AgIn2La (#63), (010) face, top layer Ag, then 2 In / r2SCAN meta-GGA / surface energy per unit area: 0.74 J m-2